Computed values

O dangling bond (backed by one Si) with F in place of the O near the interface of SiO2 on Si(001) (model 3), 5.4 Å into the a-SiO2 from interface 1 / r2SCAN (remark: one site in one model; shallow levels aren't counted) / charge state stable for all Fermi levels in the Si band gap 0.00 e
Si dangling bond (backed by two N and one O) with added OH near the interface of Si4O5N2 on Si(001), 4.1 Å into the a-Si4O5N2 from interface 1 / r2SCAN (remark: one site in one model; shallow levels aren't counted; a lower structure may be missing) / charge state stable for all Fermi levels in the Si band gap 0.00 e
O_i close to the Si(001)–HfO2 boundary, 3.5 Å into the Si from interface 1, the upper (001) face of Si against HfO2, bonded to 2 Si at charge 0 / TASK (remark: one site in one model; shallow levels aren't counted) / charge state stable for all Fermi levels in the Si band gap 0.00 e
oxygen vacancy near the Al2O3/Si(001) interface, Al2O3 on the top face of Si(001), site bonded to 3 Al in the amorphous Al2O3, 4.3 Å from interface 1 / TASK (remark: one site in one model; shallow levels aren't counted; includes a wider rearrangement of the stack; a lower structure may be missing) / charge state stable for all Fermi levels in the Si band gap 2 e
O vacancy near the interface of HfO2/SiO2 on Si(001), interface 4 between the lower (001) face of Si and amorphous SiO2, 0.9 Å into the SiO2, 2 Si nearest neighbours / r2SCAN (remark: one site in one model; shallow levels aren't counted) / charge state stable for all Fermi levels in the Si band gap 0.00 e
an N dangling bond (backed by two Si) with added F near the interface of Si3N4 on Si(001), 0.6 Å into the amorphous Si3N4 from interface 2 / r2SCAN (remark: one site in one model; shallow levels aren't counted; a lower structure may be missing) / charge state stable for all Fermi levels in the Si band gap 0.00 e
an N dangling bond (backed by two Si) with added H near the interface of Si2N2O on Si(001), 3.2 Å into the amorphous Si2N2O from interface 2 / HSE06 (remark: one site in one model; shallow levels aren't counted; a lower structure may be missing) / charge state stable for all Fermi levels in the Si band gap 0.00 e